Calculated properties

| Compound | Symmetry | Theory | 1D u_rms(W) at 0 K [Å] | 1D u_rms(Mo) at 0 K [Å] | 1D u_rms(Se) at 0 K [Å] |
|---|---|---|---|---|---|
| WMoSe4 | P-6m2 | r²SCAN+rVV10 | 0.027 | 0.032 | 0.037 |